crystal, space group, functional, result
orthorhombic ordered In0.5Al0.5P0.75Sb0.25, Pmm2, DFT-PBEsol, electron effective mass 0.11 m_e
orthorhombic ordered MoAs0.5P0.5, Imm2, DFT-HSE06, computed band gap 0.00 eV